Computed values

V3ZnO8 [P1], (1 -1 0) facet, top layer O, then O and Zn, from the bulk band edges by DFT-HSE06 => ionization potential 7.07 eV
Bi3ScBa3 [P21/c], (0 1 0) facet, top layer Bi, then Ba, half a plane of Ba, half a plane of Ba and ScBi2 by r2SCAN+rVV10 => outer atoms move out from slab middle (Bi) 0.01 Å
SrC2O2N2 [R3c], F on O's site, site 18b at 0.17 0.42 0.54, in equilibrium with the phases into which the crystal would decompose by r2SCAN with HSE06 band edges (remark: further charges may be stable) => formation energy with Fermi level in mid gap 2.34 eV
ordered Hg0.25Cd0.75Cl2 [R-3m], manganese substituting for cadmium by r2SCAN+rVV10 with HSE06 band edges (remark: Its formation energy is below zero at every Fermi level, so either the crystal takes up this defect in bulk, or a competing phase that would limit it isn't listed) => unpaired electrons (charge +2) 3, unpaired electrons (charge +1) 4, unpaired electrons (charge 0) 5, unpaired electrons (charge -2) 5
SiAs2Te4 [R-3m] by r2SCAN+rVV10 => layer electron affinity 4.25 eV, layer thickness between outermost nuclei 10.25 Å, layer strain when freed -0.5 %, layer spacing in the crystal 13.15 Å, shortest contact between layers 3.76 Å
Ga0.967B0.033P [P63mc], random mixed crystal by DFT-r2SCAN => mixing energy 18.5 meV/atom, interaction parameter 1.150 eV per shared site, density 4.12 g/cm³, volume above Vegard's law 0.0 %
BeO [P42/mnm] by DFT-r2SCAN => energy above hull 15 meV/atom, cohesive energy 6.28 eV/atom, density 2.92 g/cm³ [experiment: density 2.69 g/cm³ (beta, tetragonal); BeO (P63mc): cohesive energy 6.07 eV per atom]
AuAsOS [P21], oxygen-on-sulfur antisite defect, 2a position with (x, y, z) = (0.22, 0.2, 0.81) by r2SCAN with HSE06 band edges => transition level above valence band (0/-2) 2.13 eV, transition level below conduction band (0/-2) 0.74 eV
ordered Mg0.25Cd0.75Te [P-43m], (1 1 0) facet, top layer MgCdTe2, then Cd2Te2, from the bulk band edges by r2SCAN+rVV10 => electron affinity 4.04 eV
TmNaS2 [R-3m], (10-14) facet, top layer S, then NaTm by DFT-r2SCAN => surface energy 0.53 J/m²
La2SiO4Se [Pbcm], Si vacancy by DFT-HSE06 => transition level above valence band (-3/-4) 0.65 eV, transition level below conduction band (-3/-4) 3.11 eV
W0.744Sn0.256S2 [R3m], random mixed crystal by r2SCAN+rVV10 (remark: The semilocal gap was 0.10 eV narrower at other k-points than at the end members' valleys, so the gap is too wide by about that) => volume 19.5 Å³ per atom